Calculated properties

amorphous Ta0.61Al0.22Si0.17O2.195 / r2SCAN (remark: a learned potential made the glass) / static dielectric constant: 11.740
amorphous Sb33Te52Se15 / r2SCAN (remark: a learned potential made the glass) / static dielectric constant: 41.885
amorphous In0.17Sn0.09Se0.74 / r2SCAN (remark: a learned potential made the glass) / static dielectric constant: 16.525
amorphous Si75Al25 oxynitride with 5% N / r2SCAN (remark: a learned potential made the glass) / static dielectric constant: 4.835